DD-r²SCANH run on ordered Hg0.2Zn0.8Te [No. 160] finished: calculated Eg (direct) = 1.430 eV
vdW-DF-cx run on MgSF [C2/m] (remark: doubtful: the gap is so narrow that the bands may be crossed or inverted) finished: calculated Eg (direct) = 0.101 eV